DFT results

formula & space group & functional & heat of formation [eV atom⁻¹] \\
\hline
KIn$_{2}$TiCl$_{6}$ & P$\bar{1}$, no. 2 & r2SCAN+U+rVV10 & -1.59 \\
Rb$_{4}$Zr$_{6}$CCl$_{18}$ & C2/m, no. 12 & r2SCAN+rVV10 & -2.22 \\
ScV$_{6}$Ge$_{6}$ & P6/mmm, no. 191 & r²SCAN & -0.47 \\
Bi$_{2}$MgO$_{5}$ & P2$_{1}$/c, no. 14 & r²SCAN & -1.48 \\
Ti$_{5}$Ga$_{2}$Si & I4/mcm, no. 140 & r²SCAN & -0.53 \\
Li$_{2}$PdTeO$_{6}$ & Pnn2, no. 34 & r²SCAN & -1.34 \\
SrCa$_{2}$SbN & P4/mmm, no. 123 & r²SCAN & -1.22 \\
Cu$_{4}$Au$_{2}$Zn & I4/mmm, no. 139 & r²SCAN & -0.01 \\
zavaritskite (bismuth oxyfluoride) & - & r²SCAN & -1.92 \\
PbAc2S4 & I-42d & r2SCAN+rVV10 & -2.02 \\
IrOCl$_{3}$ & P4$_{2}$/mnm, no. 136 & r2SCAN+rVV10 & -0.65 \\
UB$_{2}$C & Pmma, no. 51 & r²SCAN & -0.49 \\
YAuZnIn & F$\bar{4}$3m, no. 216 & r²SCAN & -0.58 \\
ZrBi2 & Pnnm & r2SCAN+rVV10 & -0.39 \\
RbAgSe & P6$_{3}$/mmc, no. 194 & r2SCAN+rVV10 & -0.80 \\
ZrVCl$_{6}$ & P$\bar{3}$1c, no. 163 & r2SCAN+U+rVV10 & -1.92 \\